DFT-r2SCAN run on CoRuAu (P3m1) finished: formation energy from the elements = 0.2 eV/atom